Simulation summary

crystal, space group, system, method, remark, result, experiment
ZrCu2SiGe, "Cmcm, orthorhombic", -, r²SCAN, -, theoretical density 7.149 g cm⁻³; average nearest-neighbor distance 2.447 angstrom; cell length a 5.360 angstrom; b-axis length 10.35 angstrom; cell parameter along the c axis 5.345 angstrom; average distance from Si to its 5 nearest neighbors 2.332 angstrom, -
La2Ru2Zn, Immm, -, PBEsol+DMFT, -, largest lasting magnetic moment of any d shell in the paramagnetic regime 0.155 Bohr magnetons; largest instantaneous d-electron local moment 1.488 Bohr magnetons; effective mass enhancement 1.210, -
Mg2Cd2Zn2TeSe5, "Pm, monoclinic", -, r²SCAN-L, doubtful: it includes the strain energy of another functional's geometry, E_form -0.87 eV atom⁻¹, -
In4Al2NSbAs4, "Pm, monoclinic", -, PET-MAD-S 1.6 (machine-learned potential), -, minimum optical phonon frequency ω_min at the Γ point (imaginary modes negative) 32.67 1/cm, -
BaAu2In intermetallic, "R-3m, rhombohedral", -, optB88-vdW, -, E_form -0.62 eV atom⁻¹, -
CuAu-ordered CuInS2, P-4m2, -, SOGGA, -, c44 34.43 GPa; Voigt-Reuss-Hill Poisson ratio ν_VRH 0.354; longitudinal acoustic velocity (polycrystalline average) 4.812 km s⁻¹; transverse acoustic velocity vT in polycrystalline form 2.286 km s⁻¹; Debye temperature from elastic constants 279.6 K, "CuInS2 (roquesite, I-42d): Debye temperature 273 K (extrapolated to 0 K)"
FeGeN2, "P6_3/mmc, hexagonal", -, r²SCAN, -, cell length a 2.821 angstrom; cell parameter along the c axis 11.80 angstrom; theoretical density 6.389 g cm⁻³; average nearest-neighbor distance 1.919 angstrom, -
SnZr3 intermetallic, "I4/mmm, tetragonal", -, HISS, without LO-TO splitting, highest phonon wavenumber at q = 0 (without LO–TO splitting) 219 1/cm, -
Mg2SiGeAs4, I-4, -, r²SCAN+rVV10, -, me* 0.53 m0, -
InGa6P7 (indium gallium phosphide), "R3m, rhombohedral", -, HSE, -, theoretical Eg^dir 2.026 eV, -
scandium tantalate, "I-4m2, tetragonal", "-2.25% [001] uniaxial strain, lateral dimensions fixed", PET-OMAD-S (machine-learned potential), -, strain energy 3.931 meV/atom; uniaxial stress (tension positive) -4.301 GPa, -
ordered In0.5Al0.5BN2, "Pm, monoclinic", -2.25% uniaxial strain parallel to [001], r²SCAN, -, average volume per atom 9.0 Å³/atom, -
HfSTe, "P-3m1, trigonal", -, r²SCAN+rVV10, -, minimum optical phonon frequency ω_min at the Γ point (imaginary modes negative) 21.19 1/cm, -
Zr3As4 (zirconium arsenide), "I-43d, cubic", -, GGA-PBEsol, -, electronic density of states near the Fermi level (within about 0.4 eV) 0.263 states/eV per atom; modulus of rigidity (Hill average) 69.90 GPa; isotropic Young's modulus in the Voigt–Reuss–Hill (VRH) scheme 177.1 GPa; c11 228.3 GPa; c12 75.85 GPa; c44 65.97 GPa, -
Sc2Co3Pt intermetallic, "R-3m, rhombohedral", -, GGA-PBEsol, without LO-TO splitting, highest phonon wavenumber at q = 0 (without LO–TO splitting) 318 1/cm, -
Pb3HgSe2Te2, "R3m, rhombohedral", -, GGA-PBEsol, doubtful, average electronic part of the relative permittivity 33.12; polarization-averaged long-wavelength refractive index 5.755, -